Computed values

When CH3OH* on Si-terminated IrSi(011) (setting with b < a < c) is calculated with detailed balance with unit sticking on optB88-vdW//rev-vdW-DF2 (remark: the same calculation in rev-vdW-DF2 missed its lab check on binding energies), the log10(k_d/s⁻¹) for desorption at 200 °C is 6.9, the log10(k_d/s⁻¹) for desorption at 300 °C is 8.5 and the log10(k_d/s⁻¹) for desorption at 400 °C is 9.6.
When O on N's site in h-BN (P63/mmc) (at the measured lattice, charge 0, spin 1/2, about Cs symmetry, nucleus: N with 3 B at 1.42 to 1.47 Å, 1.47 Å from the atom with the most spin, mean of 2 alike) is calculated with r2SCAN on HSE06 geometries (remark: in a test radical the isotropic part was over 25% off the all-electron value), the ¹⁴N isotropic hyperfine coupling constant is 12.2 MHz and the ¹⁴N anisotropic hyperfine constant b (A∥ = a + 2b) is 1.10 MHz.
When Sn incorporated on the Sc sublattice in cubic Sc2O3 (Wyckoff 8a site, 6-fold coordinated by O, mean neighbour distance 2.12 Å) is calculated with DD-RSH-CAM (remark: this method missed its lab check), the maximum stable charge state is 1 e and the lowest stable net charge is -1 e.
When the elementary step CH3CHC* + * → CH2CHC* + H* on Ir(111) is calculated with optB88-vdW//rev-vdW-DF2 (remark: not checked against measurements), the surface reaction energy ΔE, each adsorbate in its own cell is 0.11 eV.
We ran r2SCAN on r2SCAN+rVV10 geometries on a C atom (in C4H8O; bonded to H, O and C, and to C of the surface) of reacted butanal (turned into C5H11O (with CH3 from the slab, on Si)) on amorphous SiO2 with 4.1 Si-CH3 per nm² (coverage 0.69 per nm²) (remark: one small patch, and a learned potential made the glass; other products may be lower) and found that its initial-state Bader charge of C (no core hole) is 0.48 e, its Bader charge of C with the core hole (hole charge included) is -0.56 e and its increase in the adsorbate's Bader electron population with the core hole (an overestimate of the charge transfer) is 0.63.
When the gas-phase dissociation IrMeCl⁻ (rearranged) → IrMe⁻ + Cl is calculated with ωB97M-V//ωB97X-D3(BJ) (remark: not checked against measurements; unsure, as CCSD(T) disagrees; includes a large, rough spin-orbit shift; a ground state's spin is unsure), the energy change on dissociation at 0 K is 4.62 eV.
We ran transition-state theory on r2SCAN+rVV10 (no better than guessing on published processes) on the initial uptake of Ge2H6 with no inhibitor on Si0.5Ge0.5(100)-(2×1), with one H on each dimer atom versus amorphous SiO2 with 4.1 OH per nm² (precursor gas at 10 Pa) (remark: this method missed its lab check on sticking probabilities; first steps on ideal surfaces, not a film's selectivity; one patch of a glass that a learned potential made; the slab has a lower form; this approach missed its lab check on selectivity) and found that its log10 of the uptake rate on H-terminated SiGe over that on SiO2 (400 °C) is -2.5, its log10 of the uptake rate on H-terminated SiGe over that on SiO2 (500 °C) is -2.1 and its log10 of the uptake rate on H-terminated SiGe over that on SiO2 (600 °C) is -1.8.
We ran RPBE on rescaled rev-vdW-DF2 geometries on Al_Si in ZrSi2(021) (Si termination, depth 5.3 Å) (axes c < a < b) (remark: the same calculation in rev-vdW-DF2 missed its lab check on pure metals) and found that its substitution energy of Al for Si relative to bulk Al and bulk Si is 0.28 eV.
We ran hybrid DFT (HSE06) on an Al atom (bonded to 6 O at 1.88 to 2.13 Å; 4.5 Å into the amorphous Al2O3 from the interface) in a stack of orthorhombic Hf0.5Zr0.5O2(100) on amorphous Al2O3 (remark: one small model of the interface; the alloy is an ordered stand-in) and found that its ground-state intrinsic atomic orbital (IAO) charge on the aluminum atom is 1.28 e.
When a single Ru adatom on a WS2 monolayer is calculated with r2SCAN+rVV10, the shortest distance to an S atom at the transition state of the lowest-barrier hop is 2.29 angstrom, the transition-state height above the clean surface's topmost atom, for the lowest-barrier hop is 1.68 angstrom, the atoms-in-molecules (AIM) charge at the saddle point of the minimum-barrier hop is 0.34 e and the abs(μ_spin) on the adatom (Hirshfeld, easiest-hop saddle) is 1.71 μB.
We ran ωB97M-V/SMD//B3LYP-D4 on aqueous Si(OSi(OH)3)F2-OSi(OH)3 (reactant state, dash marks the bond to be attacked) and found that its bond order (Wiberg) of the Si–O linkage to the departing fragment is 0.76, its IAO partial charge of the central Si is 2.10 e, its net atomic charge of the leaving O from IAO population analysis is -1.02 e, its HOMO level is -11.694 eV and its lowest unoccupied MO energy (orbital may be spatially diffuse) is 0.412 eV.
We ran rev-vdW-DF2 on the reaction CH2OH* → CHOH* + H* on Si-terminated MnP-type RhSi(011) (axes b < a < c) (remark: this method missed its lab check) and found that its activation energy from the adsorbed reactant is 0.81 eV.